{"compound": "amorphous-phase InGaZnO4", "system": "O atom (bonded to 3 In and 1 Zn; 2.42 Å from the defect) at an O vacancy (charge +2; the missing O was bonded to 2 In, 1 Ga and 1 Zn; nearest metals In at 2.3 Å, Zn at 2.4 Å, In at 2.5 Å, Ga at 2.8 Å and Zn at 3.3 Å)", "method": "DFT-r2SCAN", "remark": "not checked against measurements; a learned potential made the glass; without the cell's charged background, about 0.2 eV higher per unit of positive charge; with the core hole its sign may differ", "O 1s XPS binding energy shift (initial-state approximation) referenced to the mean of all O sites in the defect-free film [eV]": 0.80, "initial-state O 1s core-level binding energy shift relative to the same atom in the defect-free structure [eV]": 0.55}
{"compound": "Cu", "space_group": "Fm-3m", "system": "interstitial I, most stable site, I takes a site of Cu and pushes that atom out, I next to 13 Cu, host Cu displaced off the lattice sites, I taken from HI with release of H2", "method": "r2SCAN+rVV10 on rescaled r2SCAN geometries", "remark": "not checked against measurements; the small cell strains the interstitial, raising its energy", "solution energy without ZPE correction [eV]": 6.41, "ZPE-corrected solution energy (ZPE from r2SCAN) [eV]": 6.42}
{"compound": "vapor-phase elimination of atomic F from SiHFI2 to give SiHI2", "method": "ωB97M-V//ωB97X-D3(BJ)", "remark": "not checked against measurements", "BDE at 0 K [eV]": 6.34}
{"compound": "the aqueous cleavage of the Si-N bond of Si(OH)3-NH2 (a cluster model of silicon nitride) by H2F3⁻", "system": "3 further explicit waters, etchant at 1 mol/L, associative path", "method": "ωB97M-V/SMD//B3LYP-D4", "remark": "this method missed its lab check; ωB97M-V's Si-N barriers are far below those from measured etch rates", "gas-phase electronic energy term in the Gibbs free energy barrier ΔG‡ at 25 °C [kJ mol⁻¹]": 114.9, "continuum solvation term of the activation Gibbs energy ΔG‡ at 25 °C [kJ mol⁻¹]": -93.2, "ZPE contribution to ΔG‡ at 25 °C [kJ mol⁻¹]": -0.4, "thermal contribution to the activation enthalpy (excluding zero-point energy) at 25 °C [kJ mol⁻¹]": -0.8, "−TΔS‡ at 25 °C [kJ mol⁻¹]": -0.1}